Relaxed structures from a DFT study of interstitial H near the interface of SiO2 on Si(001)

They can include metastable forms and reference structures, such as a clean host or a free molecule. Learned potentials proposed many of the starting structures, and made any amorphous part.

A periodic cell (H7O86Si166, charge -1), relaxed in HSE06:
259
Lattice="12.1738 0 0 0 12.1738 0 -0.3008 0.1299 29.8115" pbc="T T T"
O 0.962 8.327 0.029
O 5.969 6.078 0.122
Si 9.357 11.262 0.127
O 3.807 1.375 0.24
Si 2.454 8.956 0.418
O 10.415 10.108 0.502
Si 2.254 0.923 0.558
Si 4.48 5.558 0.647
Si 7.114 10.569 0.645
Si 5.285 1.912 0.713
Si 7.454 6.623 0.692
Si 11.723 7.683 0.658
Si 11.894 3.909 0.76
Si 9.549 3.291 0.922
O 9.857 0.322 1.023
Si 2.309 10.982 1.697
Si 3.508 7.341 1.832
Si 6.102 0.073 1.941
Si 7.191 8.592 1.947
Si 10.898 9.437 1.94
Si 1.102 2.431 1.966
Si 12.089 5.87 2.003
Si 4.81 3.735 2.072
Si 8.399 4.97 2.054
Si 9.645 1.399 2.239
Si 5.311 8.009 3.248
Si 0.504 10.415 3.179
Si 4.158 11.557 3.155
Si 2.907 3.14 3.321
Si 1.755 6.639 3.269
Si 9.027 9.088 3.341
Si 7.788 0.684 3.448
Si 6.625 4.281 3.418
Si 10.233 5.552 3.4
Si 11.568 1.776 3.46
Si 1.107 8.543 4.549
Si 3.527 1.217 4.565
Si 5.97 6.175 4.645
Si 4.728 9.8 4.633
Si 10.855 3.671 4.699
Si 2.346 4.913 4.729
Si 8.421 10.954 4.676
Si 12.104 12.103 4.733
Si 7.181 2.477 4.795
Si 9.63 7.337 4.768
Si 1.76 0.604 6.019
Si 5.308 1.829 6.024
Si 0.499 4.3 6.048
Si 4.181 5.524 6.043
Si 11.5 7.962 6.019
Si 2.908 9.149 5.976
Si 6.568 10.363 6.009
Si 10.237 11.547 6.049
Si 9.04 3.063 6.081
Si 7.775 6.729 6.06
Si 9.637 1.215 7.398
Si 1.116 2.447 7.365
Si 4.748 3.668 7.382
Si 8.398 4.894 7.409
Si 12.072 6.127 7.39
Si 3.539 7.345 7.379
Si 7.166 8.552 7.401
Si 10.847 9.742 7.412
Si 2.332 10.957 7.377
Si 5.959 12.186 7.376
Si 7.79 0.624 8.736
Si 11.462 1.847 8.731
Si 2.926 3.069 8.736
Si 10.236 5.515 8.74
Si 1.725 6.713 8.743
Si 0.499 10.378 8.74
Si 4.146 11.561 8.741
Si 6.571 4.262 8.754
Si 5.358 7.926 8.766
Si 8.999 9.138 8.754
Si 3.53 1.23 10.079
Si 7.199 2.447 10.109
Si 10.862 3.682 10.089
Si 2.337 4.886 10.107
Si 5.946 6.077 10.128
Si 9.581 7.301 10.11
Si 1.089 8.538 10.078
Si 4.751 9.754 10.111
Si 8.395 10.977 10.101
Si 12.064 12.208 10.09
Si 1.706 0.636 11.449
Si 5.354 1.837 11.436
Si 11.421 7.922 11.411
Si 2.917 9.115 11.431
Si 10.227 11.619 11.435
Si 9.029 3.098 11.454
Si 0.523 4.261 11.454
Si 4.133 5.475 11.519
Si 7.773 6.661 11.499
Si 6.571 10.367 11.47
Si 10.802 9.759 12.735
Si 2.301 10.944 12.744
Si 9.653 1.291 12.8
Si -0.11 6.105 12.751
Si 3.459 7.318 12.845
Si 7.125 8.506 12.802
Si 5.965 12.215 12.813
Si 1.155 2.451 12.851
Si 4.738 3.607 12.851
Si 8.395 4.849 12.914
Si 7.802 0.752 14.136
Si 8.96 9.189 14.079
Si 0.475 10.297 14.067
Si 4.109 11.544 14.111
Si 11.474 1.891 14.18
Si 10.315 5.499 14.162
Si 1.653 6.616 14.194
Si 5.297 7.92 14.185
Si 2.949 3.039 14.272
Si 6.524 4.196 14.267
Si 9.727 7.423 15.398
Si 8.362 11.065 15.387
Si -0.109 12.138 15.385
Si 5.942 6.107 15.511
Si 1.058 8.499 15.504
Si 4.763 9.775 15.523
Si 3.549 1.103 15.588
Si 10.95 3.71 15.606
Si 2.601 4.964 15.56
Si 7.138 2.393 15.738
Si 7.94 6.62 16.588
Si 6.44 10.936 16.728
Si 10.274 11.419 16.68
Si 8.912 3.572 16.837
Si 0.767 4.339 16.821
Si 11.274 8.457 16.84
Si 2.835 9.303 16.779
Si 1.769 12.231 16.784
Si 5.506 1.036 16.955
O 8.388 5.108 17.031
O 10.734 9.944 17.216
O 2.296 10.763 17.288
Si 4.963 5.5 17.534
O 0.382 5.732 17.583
H 4.224 4.236 17.746
H 10.017 0.126 17.85
O 7.752 7.635 17.866
O 1.094 3.306 18.063
O 3.118 8.351 18.097
O 6.937 10.207 18.127
O 1.274 0.718 18.191
O 11.371 7.834 18.348
O 9.199 3.148 18.401
H 6.196 5.288 18.361
Si 4.242 7.363 18.738
Si 11.711 6.332 18.803
Si 7.053 8.739 18.803
Si 1.586 2.084 18.977
O 10.346 5.508 18.998
O 5.541 8.272 19.116
Si 4.603 1.32 19.179
O 3.191 2.154 19.228
Si 9.639 4.184 19.57
O 4.332 12.008 19.82
O 5.627 2.108 20.165
O 0.4 6.324 20.156
O 3.727 6.842 20.224
O 7.928 8.872 20.157
O 0.762 2.024 20.377
O 8.379 4.667 20.436
O 10.72 3.436 20.478
H 2.147 10.989 20.625
O 6.072 5.797 20.869
O 10.594 0.902 21.133
O 7.999 1.484 21.092
Si 11.532 2.233 21.139
H 2.415 7.935 21.087
O 8.745 11.173 21.146
Si 3.472 11.403 21.076
Si 6.54 2.037 21.491
Si 7.26 4.943 21.537
Si 4.706 6.418 21.457
Si 8.158 9.716 21.511
Si 0.535 6.954 21.627
Si 9.122 0.471 21.655
O 1.683 8.08 21.696
O 4.228 10.146 21.757
O 6.696 3.53 22.089
O 11.319 7.639 22.061
O 3.339 0.388 22.208
O 3.996 5.269 22.339
O 5.057 7.729 22.315
O 6.751 9.814 22.288
O 9.213 9.044 22.512
O 5.853 1.097 22.632
O 0.823 5.704 22.618
Si 5.267 9.295 22.631
O 11.792 2.681 22.677
O 7.776 5.812 22.803
Si 4.333 1.159 23.209
O 3.903 2.708 23.194
O 9.981 4.582 23.206
Si 10.394 8.235 23.22
O 9.046 0.563 23.272
Si 3.884 4.257 23.59
Si 11.028 3.524 23.824
Si 8.966 5.646 23.876
O 9.732 7.044 24.104
Si 1.096 5.332 24.153
O 11.284 9.145 24.23
O 5.053 9.479 24.237
O 2.47 4.527 24.304
O 11.311 0.241 24.47
Si 9.87 0.952 24.593
O 4.246 0.472 24.683
O 10.144 2.533 24.741
O -0.067 4.343 24.703
O 5.056 4.549 24.674
O 1.152 6.688 25.014
O 1.707 12.001 24.968
O 4.804 7.088 25.178
O 8.426 5.107 25.293
Si 5.455 8.533 25.489
Si 0.233 12.158 25.612
O 7.077 8.496 25.653
Si 3.095 0.111 25.762
Si 11.193 9.374 25.836
O 9.087 0.473 25.902
Si 4.956 5.638 25.865
O 9.608 9.419 26.125
O -0.231 10.748 26.296
Si 1.14 7.379 26.467
O 2.283 8.522 26.51
O 0.328 1.31 26.579
O 11.89 8.139 26.635
Si 8.095 9.275 26.648
O 2.917 1.394 26.743
O 6.298 5.755 26.741
O 3.311 11.012 26.728
Si 7.762 5.082 26.756
O 3.702 5.236 26.779
O 7.488 10.768 26.817
O 4.829 9.003 26.911
O 7.454 3.57 27.212
Si 8.3 12.116 27.186
Si 3.326 9.492 27.269
Si 1.566 1.927 27.468
O 1.761 3.547 27.622
O 1.403 6.201 27.566
O 7.285 1.052 27.75
Si 2.491 5.003 27.809
O 8.728 5.893 27.776
O 8.182 8.493 28.056
Si 7.282 2.521 28.419
O 9.326 11.746 28.377
Si 8.735 7.162 28.814
O 1.275 1.219 28.895
O 2.999 9.401 28.853
H -0.184 4.271 29.16
H 6.03 10.485 29.212
O 5.887 2.586 29.253
O 3.158 5.167 29.276
O 10.261 7.423 29.349
O 8.548 2.808 29.371

A periodic cell (H13O172Si332, charge +1), relaxed in HSE06:
517
Lattice="12.1738 12.1738 0 -12.1738 12.1738 0 -0.3008 0.1299 29.8115" pbc="T T T"
O 0.973 8.329 0.033
O 0.972 20.505 0.035
O 5.983 6.083 0.133
Si -2.8 11.261 0.135
Si 9.372 11.264 0.133
O 5.983 18.257 0.131
O -8.35 13.55 0.253
O 3.823 13.551 0.252
Si 2.465 8.955 0.425
Si 2.466 21.129 0.425
O -1.739 10.112 0.515
O -1.739 22.292 0.516
Si -9.903 13.097 0.569
Si 2.271 13.098 0.569
Si 4.493 5.562 0.651
Si -4.704 6.628 0.692
Si -0.443 7.684 0.657
Si -5.042 10.572 0.655
Si 7.131 10.572 0.656
Si -6.871 14.088 0.722
Si 5.301 14.091 0.723
Si 4.493 17.735 0.65
Si -4.705 18.801 0.698
Si -0.444 19.862 0.657
Si -0.261 3.913 0.768
Si -0.262 16.088 0.767
Si -2.607 3.298 0.927
Si -2.607 15.469 0.928
O -2.3 12.501 1.024
O 9.868 12.507 1.02
Si -9.844 10.983 1.707
Si 2.33 10.983 1.706
Si 3.525 7.344 1.841
Si 3.525 19.518 1.839
Si -1.257 9.438 1.949
Si -1.257 21.615 1.948
Si 1.122 2.435 1.973
Si -0.067 5.876 2.009
Si -4.962 8.596 1.955
Si 7.212 8.596 1.957
Si -6.052 12.251 1.952
Si 6.122 12.252 1.951
Si 1.123 14.611 1.973
Si -0.068 18.052 2.007
Si -3.754 4.98 2.06
Si -7.346 15.914 2.078
Si 4.828 15.915 2.08
Si -3.754 17.15 2.062
Si -2.509 13.575 2.241
Si 9.663 13.578 2.24
Si 0.525 10.417 3.187
Si -7.993 11.56 3.165
Si 4.181 11.56 3.165
Si 0.525 22.591 3.188
Si 2.928 3.144 3.329
Si 1.773 6.645 3.276
Si -6.843 8.013 3.255
Si 5.331 8.013 3.256
Si 2.928 15.32 3.329
Si 1.772 18.818 3.276
Si -1.92 5.562 3.408
Si -3.127 9.095 3.351
Si 9.047 9.097 3.352
Si -5.528 16.461 3.425
Si 6.647 16.463 3.424
Si -1.919 17.735 3.408
Si -0.586 1.781 3.465
Si -4.363 12.863 3.456
Si 7.81 12.864 3.456
Si -0.585 13.955 3.465
Si 1.133 8.55 4.559
Si -7.418 9.804 4.644
Si 4.756 9.806 4.644
Si -8.623 13.397 4.572
Si 3.551 13.398 4.572
Si 1.133 20.723 4.559
Si -1.293 3.68 4.703
Si 2.37 4.919 4.734
Si -6.178 6.182 4.653
Si 5.996 6.182 4.653
Si -3.728 10.962 4.686
Si 8.446 10.963 4.686
Si -0.044 12.11 4.739
Si -1.292 15.854 4.704
Si 2.37 17.094 4.735
Si -0.045 24.284 4.739
Si -2.518 7.347 4.779
Si -4.965 14.659 4.801
Si 7.208 14.661 4.801
Si -2.516 19.522 4.778
Si 4.206 5.531 6.048
Si -0.646 7.974 6.031
Si 2.935 9.158 5.985
Si -5.577 10.369 6.023
Si 6.598 10.37 6.023
Si -10.389 12.786 6.026
Si 1.786 12.787 6.026
Si -6.839 14.01 6.029
Si 5.335 14.012 6.029
Si 4.206 17.706 6.049
Si -0.645 20.148 6.032
Si 2.935 21.331 5.986
Si -3.105 3.076 6.087
Si 0.524 4.307 6.053
Si -4.372 6.737 6.07
Si -1.909 11.558 6.058
Si 10.264 11.558 6.059
Si -3.104 15.249 6.086
Si 0.525 16.482 6.055
Si -4.37 18.912 6.068
Si 1.144 2.456 7.371
Si -3.744 4.903 7.42
Si -0.072 6.136 7.395
Si 3.57 7.355 7.384
Si -4.97 8.56 7.417
Si 7.207 8.561 7.415
Si -1.293 9.758 7.425
Si -9.814 10.967 7.386
Si 2.36 10.969 7.385
Si -6.187 12.197 7.384
Si 5.987 12.199 7.383
Si -2.502 13.405 7.403
Si 9.67 13.406 7.402
Si 1.146 14.631 7.372
Si -7.395 15.851 7.385
Si 4.778 15.852 7.387
Si -3.741 17.079 7.417
Si -0.07 18.31 7.397
Si 3.57 19.528 7.387
Si -1.292 21.931 7.427
Si -0.679 1.858 8.743
Si -1.902 5.523 8.749
Si 1.754 6.726 8.747
Si -8 11.574 8.75
Si 4.173 11.578 8.748
Si -4.35 12.813 8.734
Si 7.823 12.815 8.735
Si -0.677 14.034 8.744
Si -9.216 15.251 8.739
Si 2.957 15.255 8.743
Si -1.901 17.697 8.75
Si -6.785 7.938 8.774
Si 5.39 7.939 8.769
Si -3.132 9.146 8.773
Si 0.531 10.399 8.758
Si -5.571 16.445 8.756
Si 6.6 16.445 8.762
Si 1.754 18.9 8.752
Si -3.13 21.319 8.775
Si 0.532 22.57 8.761
Si -1.279 3.692 10.101
Si 2.37 4.897 10.106
Si -2.542 7.305 10.131
Si 1.12 8.55 10.084
Si -7.39 9.767 10.116
Si 4.786 9.769 10.111
Si -3.74 10.998 10.098
Si 8.437 11.001 10.097
Si -12.25 12.229 10.115
Si -0.075 12.23 10.116
Si -8.613 13.42 10.089
Si 3.562 13.422 10.092
Si -4.94 14.633 10.11
Si 7.231 14.631 10.117
Si -1.275 15.867 10.104
Si 2.372 17.073 10.112
Si -6.185 18.266 10.126
Si 5.985 18.265 10.133
Si -2.535 19.479 10.133
Si 1.123 20.723 10.092
Si -0.7 7.931 11.445
Si 2.945 9.14 11.428
Si -1.917 11.632 11.449
Si -6.782 14.017 11.438
Si 5.387 14.018 11.449
Si 2.947 21.311 11.439
Si -3.113 3.104 11.462
Si 0.565 4.27 11.462
Si 4.171 5.489 11.507
Si -4.361 6.676 11.505
Si -5.565 10.398 11.457
Si 6.61 10.401 11.453
Si 10.258 11.628 11.452
Si -10.429 12.834 11.476
Si 1.744 12.841 11.479
Si -3.11 15.276 11.458
Si 0.566 16.451 11.47
Si 4.168 17.668 11.518
Si -4.358 18.847 11.5
Si -0.696 20.101 11.454
Si -0.048 6.098 12.785
Si 3.528 7.346 12.827
Si -4.991 8.548 12.777
Si 7.195 8.553 12.766
Si -1.35 9.768 12.755
Si -9.845 10.961 12.76
Si 2.33 10.96 12.755
Si -6.179 12.225 12.821
Si 5.998 12.221 12.828
Si -2.497 13.473 12.816
Si 9.679 13.474 12.814
Si -7.369 15.809 12.837
Si 4.803 15.811 12.848
Si -0.036 18.277 12.803
Si 3.529 19.52 12.848
Si -1.341 21.942 12.759
Si 1.181 2.481 12.883
Si -3.732 4.862 12.914
Si 1.183 14.659 12.889
Si -3.726 17.034 12.909
Si 5.376 7.968 14.127
Si -3.191 9.204 14.105
Si 8.989 9.198 14.106
Si 0.493 10.338 14.07
Si 4.131 11.549 14.125
Si -8.035 11.554 14.117
Si 0.499 22.496 14.082
Si -0.68 1.899 14.205
Si -1.82 5.508 14.175
Si 1.731 6.684 14.207
Si -6.803 7.98 14.156
Si -4.348 12.924 14.153
Si 7.829 12.929 14.156
Si -0.684 14.083 14.204
Si -1.821 17.684 14.178
Si 1.735 18.868 14.241
Si -9.122 15.174 14.271
Si 3.045 15.188 14.284
Si -5.592 16.381 14.262
Si 6.574 16.4 14.277
Si -2.468 7.402 15.411
Si -3.809 11.068 15.425
Si 8.377 11.07 15.419
Si -0.11 12.158 15.412
Si -6.173 18.339 15.445
Si -2.452 19.58 15.422
Si -0.101 24.323 15.41
Si -6.203 6.166 15.483
Si 1.014 8.519 15.511
Si -7.403 9.787 15.531
Si 4.818 9.77 15.528
Si 1.056 20.718 15.548
Si -1.255 3.711 15.626
Si 2.474 4.884 15.566
Si -8.585 13.269 15.618
Si 3.588 13.271 15.622
Si -1.257 15.89 15.632
Si 2.499 17.068 15.598
Si -5.029 14.561 15.746
Si 7.148 14.571 15.745
Si -4.238 6.599 16.642
Si -4.226 18.769 16.636
Si 2.808 9.396 16.675
Si -1.901 11.434 16.712
Si 10.284 11.431 16.715
Si -9.338 9.354 16.807
Si -5.739 10.928 16.76
Si 6.456 10.948 16.766
Si -10.399 12.272 16.797
Si 1.766 12.284 16.796
Si -3.286 3.565 16.882
Si 0.675 4.312 16.922
Si 4.302 5.582 16.925
Si -0.946 8.456 16.865
Si -3.293 15.732 16.882
Si 0.68 16.488 16.921
Si -0.917 20.631 16.872
Si -6.644 13.214 16.994
Si 5.532 13.224 16.992
Si 4.303 17.746 17.009
O -3.874 5.077 17.118
O -3.895 17.242 17.112
O -1.431 9.955 17.238
O -1.439 22.123 17.24
O -9.85 10.819 17.308
O 2.304 10.801 17.303
O 0.409 5.768 17.605
O 0.404 17.929 17.621
H 4.792 16.519 17.704
H -7.405 16.582 17.718
O -4.318 7.64 17.894
H -2.138 12.311 17.888
H 10.033 12.31 17.887
O -4.359 19.796 17.899
O 3.084 20.596 18.143
O 1.059 3.34 18.172
O 3.01 8.437 18.231
O -5.296 10.161 18.154
O 6.895 10.176 18.159
O -10.908 12.935 18.192
O 1.282 12.906 18.217
O 1.05 15.483 18.155
O -2.943 3.122 18.421
O -0.8 7.846 18.373
O -2.965 15.289 18.424
O -0.831 20.005 18.375
Si 4.219 7.213 18.647
Si 4.152 19.475 18.646
Si -0.46 6.345 18.833
Si -5.143 8.684 18.801
Si 7.034 8.697 18.797
Si -0.474 18.512 18.84
O -6.625 8.067 18.948
O 5.51 8.13 18.914
Si 1.589 2.085 19.038
O -1.794 5.479 19.004
H 2.403 8.676 18.951
Si 1.587 14.253 19.042
O -1.817 17.641 18.979
Si -7.57 13.501 19.208
Si 4.607 13.508 19.204
O 3.198 14.35 19.236
O -8.975 14.356 19.231
Si -2.504 4.155 19.597
Si -2.512 16.324 19.594
O -7.864 12.013 19.817
O 4.316 12.012 19.817
O 3.76 6.623 20.076
O 3.727 18.899 20.126
O 0.441 6.372 20.156
O -4.337 8.837 20.188
O 7.818 8.831 20.193
O -6.545 14.283 20.188
O 5.631 14.281 20.187
O 0.388 18.504 20.183
O 0.783 1.979 20.436
O -3.766 4.649 20.442
O 0.782 14.148 20.44
O -1.411 3.411 20.482
O -1.412 15.582 20.474
O -3.766 16.816 20.455
H -10.05 11.002 20.616
H 2.131 11.026 20.628
O -6.082 17.923 20.823
O 6.079 17.907 20.797
O -3.449 11.148 21.138
Si -8.719 11.389 21.074
Si 3.466 11.423 21.086
O -1.584 13.048 21.141
O 10.589 13.048 21.141
O -4.175 13.639 21.1
O 7.998 13.627 21.092
H 2.401 20.12 21.067
Si -0.637 2.196 21.177
O 8.723 11.14 21.152
Si -0.64 14.373 21.177
Si 4.7 6.345 21.393
Si 4.71 18.538 21.385
Si -4.906 4.925 21.527
Si -4.057 9.703 21.524
Si 8.113 9.695 21.532
Si -5.628 14.195 21.517
Si 6.552 14.195 21.514
Si -4.898 17.096 21.545
Si 0.536 6.979 21.639
O 1.714 8.097 21.596
O -7.965 10.105 21.702
O 4.172 10.126 21.741
Si -3.06 12.616 21.665
Si 9.116 12.612 21.668
Si 0.527 19.138 21.657
O 1.702 20.237 21.715
O -0.863 7.656 22.045
O -5.462 15.689 22.107
O 6.724 15.688 22.101
O -0.858 19.849 22.058
O -7.117 7.704 22.203
O 5.005 7.715 22.174
O -8.827 12.528 22.221
O 3.341 12.564 22.219
O 4.006 5.23 22.317
H 1.721 8.761 22.286
O -5.454 9.817 22.309
O 6.7 9.813 22.295
O 4.01 17.417 22.306
O -2.985 9.026 22.504
O -3.007 21.18 22.516
O 0.854 5.744 22.62
Si -6.938 9.259 22.599
Si 5.223 9.257 22.6
O -6.318 13.253 22.646
O 5.855 13.256 22.644
O 0.785 17.882 22.64
O -0.394 2.664 22.705
O -0.396 14.833 22.706
O -4.409 5.82 22.78
O -4.399 17.988 22.798
O -2.215 4.567 23.198
Si -1.802 8.229 23.219
Si -7.84 13.309 23.225
Si 4.338 13.334 23.231
O -8.279 14.857 23.184
O 3.906 14.878 23.189
O -2.201 16.742 23.211
Si -1.796 20.411 23.228
O -3.126 12.704 23.28
O 9.045 12.719 23.281
Si 3.882 4.229 23.584
Si 3.883 16.429 23.58
Si -1.167 3.52 23.839
Si -1.16 15.686 23.848
Si -3.228 5.637 23.869
Si -3.211 17.812 23.881
O -2.444 7.027 24.091
O -2.435 19.204 24.104
Si 1.099 5.335 24.158
O -0.887 9.133 24.213
O -7.176 9.424 24.198
O 4.987 9.406 24.199
Si 1.082 17.5 24.17
O -0.916 21.332 24.23
O 2.463 4.513 24.282
O 2.464 16.702 24.278
O -0.858 12.415 24.476
O 11.309 12.422 24.482
Si -2.309 13.109 24.604
Si 9.862 13.119 24.608
O -0.085 4.366 24.689
O -7.93 12.631 24.698
O 4.242 12.637 24.693
O -0.075 16.503 24.719
O -7.124 16.693 24.669
O 5.05 16.714 24.667
O -2.049 2.532 24.754
O -2.054 14.694 24.751
O 1.172 6.694 25.011
O -10.473 12 24.981
O 1.706 11.985 24.981
O 1.146 18.852 25.031
O 4.809 7.049 25.156
O 4.798 19.238 25.167
O -3.773 5.107 25.282
O -3.757 17.278 25.293
Si -6.74 8.516 25.471
Si 5.438 8.502 25.474
O -5.117 8.504 25.629
O 7.059 8.509 25.63
Si -11.946 12.158 25.627
Si 0.229 12.152 25.625
Si -0.995 9.364 25.828
Si -9.086 12.282 25.778
Si 3.092 12.282 25.779
Si -0.997 21.55 25.843
Si 4.955 5.608 25.864
O -3.087 12.624 25.909
O 9.073 12.637 25.908
Si 4.948 17.795 25.867
O -2.584 9.407 26.086
O -2.584 21.592 26.122
O -0.242 10.734 26.29
O -0.245 22.921 26.302
Si 1.133 7.378 26.475
O 2.26 8.537 26.511
Si 1.127 19.551 26.482
O 2.265 20.699 26.521
O 0.324 1.308 26.596
O -0.302 8.122 26.619
Si -4.094 9.268 26.632
Si 8.076 9.273 26.644
O 0.327 13.472 26.595
O -0.301 20.309 26.632
O -5.887 5.74 26.747
O -8.871 11.012 26.746
O 3.32 11.01 26.741
O -9.259 13.572 26.748
O 2.914 13.57 26.748
O -5.881 17.907 26.743
Si -4.418 5.075 26.757
O 3.692 5.22 26.77
O -4.692 10.76 26.825
O 7.472 10.765 26.828
Si -4.411 17.246 26.763
O 3.688 17.395 26.772
O -7.359 8.996 26.89
O 4.812 8.978 26.89
Si -3.872 12.102 27.199
Si 8.295 12.106 27.199
O -4.707 15.731 27.215
O 7.462 15.734 27.21
Si -8.855 9.488 27.273
Si 3.322 9.487 27.273
Si -10.608 14.099 27.481
Si 1.565 14.099 27.482
O 1.757 3.547 27.636
O 1.404 6.2 27.567
O 1.755 15.719 27.636
O 1.399 18.375 27.581
Si 2.492 5 27.816
O -3.444 5.886 27.769
O -4.875 13.218 27.771
O 7.293 13.221 27.775
Si 2.487 17.176 27.819
O -3.445 18.06 27.779
O -3.987 8.479 28.034
O -4.009 20.651 28.044
O -2.837 11.728 28.38
O 9.332 11.731 28.378
Si -4.877 14.691 28.429
Si 7.294 14.697 28.428
Si -3.43 7.158 28.805
Si -3.435 19.334 28.812
O -9.16 9.392 28.861
O 3.011 9.39 28.858
O -10.887 13.389 28.91
O 1.287 13.387 28.909
H -0.165 4.278 29.169
H -6.13 10.487 29.225
H 6.041 10.486 29.228
H -0.166 16.449 29.168
O 3.171 5.178 29.276
O -1.906 7.425 29.348
O -6.27 14.763 29.264
O 5.901 14.769 29.265
O 3.171 17.345 29.279
O -1.91 19.607 29.349
O -3.612 14.99 29.379
O 8.561 14.998 29.376
